According to r²SCAN + SOC, NbSeCl (space group R3m) has a valence-band spin-splitting energy of 12 meV, a valence-band spin-splitting coefficient α of 0.19 eV Å and a spin-orbit-induced spin splitting in the conduction band of 48 meV.
According to r²SCAN + SOC, tetragonal ordered Ba0.8Ca0.2ZrO3 (space group I-42m) has a valence-band spin-splitting energy of 0.00 meV and a spin-orbit-induced spin splitting in the conduction band of 0.00 meV.
According to r²SCAN + SOC, orthorhombic calcium titanium trioxide has a valence-band spin-splitting energy of 0.00 meV, a valence-band spin-splitting coefficient α of 0.00 eV Å, a spin-orbit-induced spin splitting in the conduction band of 0.00 meV and a SOC-induced spin-splitting parameter α (conduction band) of 0.00 eV Å.
According to r²SCAN + SOC, rhombohedral lead metagermanate (space group R-3) has a valence-band spin-splitting energy of 0.00 meV, a valence-band spin-splitting coefficient α of 0.00 eV Å, a spin-orbit-induced spin splitting in the conduction band of 0.00 meV and a SOC-induced spin-splitting parameter α (conduction band) of 0.00 eV Å.
At the r²SCAN + SOC level, rhombohedral AgCa3Te8Y3 (space group R-3m) shows a valence-band spin-splitting energy of 0.00 meV, a valence-band spin-splitting coefficient α of 0.00 eV Å, a spin-orbit-induced spin splitting in the conduction band of 0.00 meV and a SOC-induced spin-splitting parameter α (conduction band) of 0.00 eV Å.
According to r²SCAN + SOC, monoclinic CdCsF4Li (space group P21/m) has a valence-band spin-splitting energy of 0.00 meV, a valence-band spin-splitting coefficient α of 0.00 eV Å, a spin-orbit-induced spin splitting in the conduction band of 0.00 meV and a SOC-induced spin-splitting parameter α (conduction band) of 0.00 eV Å.
According to r²SCAN + SOC, rhombohedral As2HgK4 (space group R-3m) has a valence-band spin-splitting energy of 0.00 meV, a valence-band spin-splitting coefficient α of 0.00 eV Å, a spin-orbit-induced spin splitting in the conduction band of 0.00 meV and a SOC-induced spin-splitting parameter α (conduction band) of 0.00 eV Å.
According to r²SCAN + SOC, Bi6MgO4(PO4)4 (space group P-1) has a valence-band spin-splitting energy of 0.00 meV, a valence-band spin-splitting coefficient α of 0.00 eV Å, a spin-orbit-induced spin splitting in the conduction band of 0.00 meV and a SOC-induced spin-splitting parameter α (conduction band) of 0.00 eV Å.